Computed values

Q: What does DD-RSH-CAM give for interstitial Ti in ZrSiO4 in I41/amd (remark: a lower state may be missing; this method missed its lab check on levels)?
A: The zero-phonon line for hole capture in charge state +2 is 4.41 eV, the relaxation energy E$_{rel}$ (hole capture, initial charge +2) is 1.10 eV, the avg. phonon energy (h⁺ capture at q = +2) is 81 meV, the lower limit of the Huang-Rhys parameter for hole capture at q = +2 is 13.5, the classical barrier ΔE$_b$ for non-radiative hole capture in the +2 charge state is 2.51 eV and the E$_{em}$ (radiative h⁺ capture, initial charge +2) is 3.32 eV.

Q: What does HSE06 on r2SCAN geometries give for MgZnO$_2$(Pmc21):Ce_Zn 12.5%, 2.6×10²¹ cm⁻³ (ordered alloy, neutral dopants in a periodic supercell, undoped r2SCAN lattice parameters, without SOC) (remark: not checked against measurements)?
A: The height of the Fermi level above the conduction band bottom for rigid-band doping of the pure crystal to the same free-electron density is 1.589 eV and the rigid-band DOS at E$_F$ of the host at the same n-type carrier concentration is 3.3e+21 per eV per cm³.

Task: estimate the r2SCAN meta-GGA result for a complex of a Cl dopant on a Te site and an In dopant on a Cd site in sphalerite-type CdTe (charge 0, atom: Cd with 1 Cl at 2.75 Å and 3 Te at 2.80 to 2.82 Å, 2.8 Å from the defect).
Answer: net Bader charge on Cd in the ground state 0.69 e and Cd Bader charge variation ΔQ with respect to the perfect lattice 0.09 e

Q: What does LAK on r2SCAN geometries give for a Ga atom (neighbours O at 1.83, 1.84, 1.85 and 1.88 Å; nearest metal Zn at 3.09 Å; 2.07 Å from the defect) at an O vacancy (charge +2; the missing O was bonded to 3 Ga; nearest metals Ga at 2.1 Å, Ga at 2.1 Å, Ga at 2.6 Å, Ga at 2.8 Å and Zn at 2.9 Å) in non-crystalline Ga-Zn oxide of metal composition Ga:Zn = 2:1 (remark: such values missed their lab check; a learned potential made the glass)?
A: The ⁷¹Ga quadrupolar coupling constant C_Q is 16.4 MHz and the quadrupolar asymmetry is 0.53.

Task: estimate the r2SCAN+rVV10 result for the band of the O-H stretch of OH bonded to Si (one mode per cell) at the reacting site before the step O-SiMe3* + AlMe2(OiPr) → O-AlMe(OiPr)* + SiMe4 (earlier: SiMe3(NMe2) binds at O-H and loses NMe2 as HNMe2) on low-cristobalite SiO$_2$(101) (single-silanol coverage: 4.9 nm⁻²) (1.6 nm² surface cell).
Answer: mean internuclear distance r of the bonds taking part in the stretch 0.963 Å and Cartesian harmonic force constant k coupling the two atoms along their bond 48.9 eV/Å²

Task: estimate the HSE06-D3(BJ)//r2SCAN+rVV10 result for the reaction Si(OEt)4 → Si(OEt)3* + OEt* (dissociative adsorption) on bare Si(100), with buckled dimers (p(2×2)) (1.18 nm² cell) (remark: r2SCAN+rVV10 missed its lab check on barriers).
Answer: ΔE‡ relative to the adsorbed reactants 0.48 eV, E(TS) − E(separated reactants) -1.34 eV, reverse barrier height 1.46 eV and overall E$_a$ (max. rise from any state to a later state) 0.48 eV

Task: estimate the G0W0@ωB97X-D3(BJ)//ωB97X-D3(BJ) result for gaseous GaCl2(NEt2) (name: dichloro(diethylamido)gallium).
Answer: electron binding energy of occupied level 1, numbered downward from the highest with degenerate levels taken together 8.9 eV

Q: What does DFT-LDA give for ZrO$_2$ in the polar orthorhombic Pca2_1 phase ((101) thin film, +2% biaxial misfit strain, collective polarization reversal with the roles of the polar and spacer layers interchanged) (remark: not checked against measurements)?
A: The polarization reversal barrier is 25.4 meV per formula unit and the P$_s$ = ΔP/2 along the c axis is 50.8 μC/cm2.

Q: What does r2SCAN meta-GGA give for wurtzite Zn0.67Mg0.33O with S on 8.33% of the anion sites (stress-free, one quasi-random Zn32Mg16O44S4 cell, uniform polarization reversal through the layered hexagonal structure) (remark: not checked against measurements)?
A: The polarization reversal barrier is 104.0 meV per formula unit, the ΔE between final and initial polarization states, E$_{final}$ − E$_{initial}$, with dopants kept on their original sites is 7.1 meV per formula unit and the P$_s$ = ΔP/2 along the c axis is 79.8 μC/cm2.

Q: What does r2SCAN meta-GGA give for an O atom (bonded to 2 Hf at 2.04 to 2.09 Å and 2 Zr at 2.21 to 2.48 Å; 2.5 Å from the defect's centre; 4.0 Å into the orthorhombic Hf0.5Zr0.5O2 from the electrode's outer plane that the polarization points towards) at an O vacancy (3.9 Å into the orthorhombic Hf0.5Zr0.5O2 from the electrode's outer plane that the polarization points towards) in a stack of orthorhombic Hf$_{0.5}$Zr$_{0.5}$O$_2$ thin film between (111)-oriented TiN electrodes, with 5.6 additional oxygen atoms per square nanometer (remark: one small model of the interface; the oxide has a head-to-head domain wall)?
A: The O Bader charge (ground state) is -1.36 e.

Q: What does r2SCAN meta-GGA give for one Cl atom replacing one O atom in amorphous In-Ga oxide (In:Ga atomic ratio 1:2) (at an O site originally bonded to Ga at 1.79 Å, Ga at 1.83 Å) (remark: a learned potential made the glass; not checked against measurements; one site in one model)?
A: The Fermi level, counted upwards from the conduction band minimum, at which the ion takes two electrons and parts into a neutral O vacancy and a distant ion (charge +1) is 0.00 eV.

Task: estimate the r2SCAN meta-GGA result for a Ga atom (bonded to 4 O at 1.81 to 1.87 Å) (the 2nd highest in coupling of 3 such) in amorphous mixed oxide of indium, gallium and zinc in the atomic proportions 1:4:1 (quenched, defect-free, sample ID 6) (remark: such values missed their lab check; a learned potential made the glass; the sign means little, as η is near 1).
Answer: ⁷¹Ga quadrupolar coupling constant C_Q -11.2 MHz and quadrupolar asymmetry 0.93

Task: estimate the rev-vdW-DF2 result for the band of the wag of NH2 bonded to two Mo (mixed with the twist of NH2 bonded to two Mo; the higher in wavenumber of 2 such; one mode per cell) at the reacting site after the step N2H4 → NH2* + NH2* (N2H4 dissociates at its N-N bond) on pristine Mo(110) slab (1.1 nm² surface cell) (remark: not checked against measurements; the product may have lower forms).
Answer: infrared intensity I$_⊥$ (per cell, field perpendicular to the surface plane) 0.1 km/mol

Task: estimate the LC-ωPBE-D3(BJ)/SMD//B3LYP-D4 result for the aqueous oxidation of the Si-Si bond of SiH2(SiH3)-SiH3 (a cluster model of silicon) by HO2⁻ (2 further explicit waters, etchant at 1 mol/L, multistep oxidation) (remark: this method missed its lab check; the vibrations don't confirm a saddle).
Answer: free energy of the Si–O bond-forming transition state TS1 relative to the isolated reactants at 25 °C 38.1 kJ/mol

Task: estimate the r2SCAN meta-GGA result for an Ir dopant on a Pb site in tetragonal PbTiO$_3$.
Answer: distance between Ir and its nearest neighbor O in the +3 charge state 1.93 Å, displacement of Ir from the lattice site in charge state +3 0.60 Å, distance between Ir and its nearest neighbor O in the +2 charge state 1.90 Å, displacement of Ir from the lattice site in charge state +2 1.23 Å, distance between Ir and its nearest neighbor O in the +1 charge state 1.97 Å and displacement of Ir from the lattice site in charge state +1 1.24 Å

Task: estimate the DD-RSH-CAM result for Nb on Ge's site in α-quartz GeO2 in P3121 (remark: less sure for a partly filled d or f shell; the host's gap may be too wide; this method missed its lab check).
Answer: charge-state transition level (1+/0) referenced to the VBM 6.55 eV, charge-state transition level (1+/0) under the CBM 1.83 eV, charge-state transition level (0/1-) referenced to the VBM 7.40 eV and charge-state transition level (0/1-) under the CBM 0.98 eV

Q: What does r2SCAN + one-dimensional multiphonon theory with HSE06 coupling give for a Ni dopant on a B site in BN in No. 216 (spin magnetic moments of 3 and 2 μB in charge states 0 and -1, respectively) (remark: from an extrapolated curve; other routes probably dominate; such values missed their lab check badly, and real capture can be far faster)?
A: The direct multiphonon-emission cross section for conduction-band electron capture at 300 K, q = 0 is 2e-24 cm².

Q: What does r2SCAN meta-GGA give for interstitial O near the interface of amorphous HfO2 on amorphous InGaZn4O7 (0.1 Å into the amorphous HfO2 from interface 2, bonded to 1 O at charge +2, bonded to 2 Hf + 1 In at charge -2) (remark: one site in one model; shallow levels aren't counted; the defect moves or rebonds away from this site)?
A: The thermodynamically stable charge state with E$_F$ at the valence band maximum of amorphous InGaZn$_4$O$_7$ is 1 e and the equilibrium defect charge in the n-type limit, E$_F$ = E$_C$ of amorphous InGaZn$_4$O$_7$ is -2 e.

Q: What does ωB97M-V//ωB97X-D3(BJ) give for a reaction intermediate of WO(CH$_3$)Cl$_3$ + Al(CH$_3$)$_3$ → WO(CH$_3$)$_2$Cl$_2$ + Al(CH$_3$)$_2$Cl (ligand exchange, gas phase) (2S+1 = 1, both reactant-side and product-side bonds present) (remark: not checked against measurements)?
A: The ΔH_298 with respect to the isolated reactants is -28.6 kJ/mol.

Task: estimate the r2SCAN with HSE06 band edges result for a Se dopant on an O site in WO$_3$ in No. 14 (Wyckoff 4e, CN = 2 (W), ⟨d⟩ = 1.97 Å, best-case growth for incorporation, μ − μ(element) = 0 eV for Se and -2.3 eV for O) (remark: a lower state may be missing; not checked against measurements).
Answer: formation energy E$_f$ of the defect with charge +4 for a Fermi level at the top of the valence band -7.30 eV, formation energy E$_f$ of the defect with charge +1 for a Fermi level at the top of the valence band -0.24 eV and formation energy E$_f$ of the defect with charge 0 for a Fermi level at the top of the valence band 2.12 eV

Task: estimate the r2SCAN meta-GGA result for O migration by the interstitial mechanism in V2N in P-31m (at the highest saddle for diffusion in three dimensions, O next to 6 V, host N displaced off the lattice sites).
Answer: partial charge on oxygen from Bader analysis -1.38 e and O Bader volume 8.5 Å³

Task: estimate the HSE06-D3//r2SCAN+rVV10 result for Si$_2$Cl$_6$ at the clean hexagonal La$_2$O$_3$(0001) surface (undissociated, 0.83 molecules/nm²) (remark: not checked against measurements; at best metastable, as a reacted form is lower in r2SCAN+rVV10).
Answer: ΔE$_{ads}$ (negative means binding) -2.63 eV

Q: What does r2SCAN meta-GGA give for WC in P-6m2 (WC-type structure, under a constant hydrostatic pressure of 4 GPa, in shear on (0001) along [1-100], other stresses relaxed, stress and strain counted from the hydrostatic state)?
A: The true shear stress τ at γ = 15.7% is 37.9 GPa, the true shear stress τ at γ = 17.5% is 37.1 GPa and the true shear stress τ at γ = 21% is 33.6 GPa.

Q: What does harmonic transition-state theory on r2SCAN+rVV10//rev-vdW-DF2 give for H transfer to the surface (Si$_3$H$_8$* → SiH$_3$SiH$_2$SiH$_2$* + H*) on the Si-terminated TaSi$_2$(10-12) slab with a preadsorbed I layer of 6.5 atoms nm⁻² (supercell area of 1.53 nm²) (remark: the same calculation in rev-vdW-DF2 missed its lab check on clean surfaces' barriers; the surface itself rearranges; the search may have missed a lower arrangement of the layer; the barrier may be far too high, as the top wasn't joined to the reactant; no saddle, as the path falls straight to the products; further bonds break past the saddle)?
A: The common logarithm of the reaction probability per surface collision from the gas phase at 300 °C, layer blocking not included is -17.8.

Task: estimate the harmonic transition-state theory on r2SCAN+rVV10//rev-vdW-DF2 result for the reaction CH3C(CH)O* + O* → CH3C(C)O* + OH* on Pt(111) (remark: the same calculation in rev-vdW-DF2 missed its lab check on barriers; a lower path, on which other bonds change too, may exist).
Answer: 200 °C forward rate constant per site at unit coverages, log10(k/s⁻¹) -1.4, 300 °C forward rate constant per site at unit coverages, log10(k/s⁻¹) 1.2, 400 °C forward rate constant per site at unit coverages, log10(k/s⁻¹) 3.0 and base-10 logarithm of the per-site reverse rate constant in s⁻¹ at 300 °C and unit coverages -0.6

Task: estimate the r2SCAN meta-GGA result for an O atom (bonded to 1 In, 1 Ga and 1 Zn; 3.41 Å from the defect) at an O vacancy holding two H (charge +2; as one H on metal and a hydroxyl; the missing O was bonded to 1 In and 2 Ga; nearest metals Ga at 1.9 Å, In at 2.1 Å, Ga at 2.5 Å, In at 3.1 Å and Ga at 3.5 Å) in amorphous In-Ga-Zn oxide (In:Ga:Zn = 2:3:1) (remark: such values missed their lab check; a learned potential made the glass).
Answer: ¹⁷O quadrupole coupling constant (C_Q) -5.54 MHz and quadrupolar asymmetry 0.67

Q: What does HSE06 ΔSCF on r2SCAN+rVV10 geometries give for a Hf atom (in C4H12HfN2; bonded to 2 N, and to 3 O of the surface) of the adsorbed product of the step Hf(NMe2)3* → Hf(NMe2)2* + NMe2* (earlier: Hf(NMe2)4 dissociates at its bond to NMe2) on InGaZnO$_4$ (amorphous, bare surface) (coverage = 0.86/nm2) (remark: not checked against measurements; one small patch, and a learned potential made the glass; the product may have lower forms; less sure for a transition metal in a compound)?
A: The Hf 4f7/2 binding energy shift relative to Hf bonded to 4 N in gas-phase Hf(NMe2)4 is 1.04 eV.

Q: What does harmonic transition-state theory on r2SCAN+rVV10//rev-vdW-DF2 give for the reaction Cu(Me-amd)* → Cu(CH3NC(CH3)NCH2)* + H* on Al-terminated θ-CuAl2(001) precovered with 15.7 Al per nm² (1.46 nm² cell, Me-amd: N,N'-dimethylacetamidinate) (remark: the same calculation in rev-vdW-DF2 missed its lab check on clean surfaces' barriers; the surface itself rearranges; an adsorbed state may be short-lived; no saddle was found on the path; may be too fast, as any rise to the separated fragments isn't counted)?
A: The log10 of the forward rate constant in s⁻¹ at 200 °C is -1.4, the log10 of the forward rate constant in s⁻¹ at 300 °C is 1.2 and the log10 of the forward rate constant in s⁻¹ at 400 °C is 3.1.

Task: estimate the r2SCAN with half a core hole result for an O atom (neighbours Zn at 2.02 Å (which has 5 O), Zn at 2.06 Å (4 O), In at 2.38 Å (6 O), In at 2.41 Å (6 O), In at 2.42 Å (6 O)) in amorphous In-Zn oxide (In:Zn = 1:2) (defect-free, quenched sample 4, 1 eV broadening, energy scale calibrated to ZnO's measured peak) (remark: not checked against measurements; a learned potential made the glass).
Answer: X-ray absorption cross-section σ at O K-edge peak 1 of 3 1.31 Mb, oxygen K-edge photoabsorption cross section at peak 2 of 3 1.03 Mb and O K-edge XAS peak height (absolute cross section, 3rd of 3 peaks) 0.40 Mb

Q: What does RPBE on r2SCAN+rVV10 geometries give for a wurtzite Al$_{0.75}$Y$_{0.25}$N(0001) thin-film capacitor with its top and bottom W(110) electrodes shorted together (8 cation planes, ordered alloy with the minority cation along zigzag chains, strained bcc W electrodes (film lattice), single ferroelectric domain) (remark: not checked against measurements; the electrode is strained by up to 5.4%; an interface reacted)?
A: The out-of-plane internal field E$_{int}$ in the film (positive if parallel to the polarization) is 4.5 MV/cm.

Task: estimate the optB86b-vdW on r2SCAN geometries result for a Be dopant on a Ru site in Ru$_2$Al$_3$ in No. 139 (Δμ$_i$ ≤ 0 and vacancy E$_f$ ≥ 0 as the only bounds on the rich limits, no limits from other compounds) (remark: not checked against measurements).
Answer: solution energy of Be under Ru-rich conditions, relative to bulk Be 1.89 eV and solution energy of Be under Al-rich conditions, relative to bulk Be 0.21 eV

Q: What does r2SCAN meta-GGA give for an O atom (bonded to 4 Zn; 3.48 Å from the defect) at an O vacancy (charge 0; the missing O was bonded to 4 Zn; nearest metals Zn at 1.6 Å, Zn at 1.8 Å, Zn at 1.8 Å, Zn at 2.2 Å and Zn at 2.7 Å) in amorphous In-Zn oxide (In:Zn = 1:5) (remark: not checked against measurements; a learned potential made the glass; it may ionize in a larger cell; with the core hole its sign may differ)?
A: The O 1s binding energy shift without final-state effects, relative to the O average in the defect-free film is 0.07 eV and the initial-state contribution to the O 1s binding energy shift, referenced to the same atom with no defect present is -0.01 eV.